{"formula": "(213̄1) Ca₂Cu₃Zn₁₄ surface", "sg": "R3̄m, #166", "xc": "r2SCAN", "specific surface energy [J/m²]": 1.20}